crystal	experiment	theory	remark	formation energy per atom [eV/atom]
monoclinic wolframite-type copper tungstate	CuWO4 (P-1): formation enthalpy -1105 kJ/mol (298 K)	r²SCAN	not the ground state	-1.78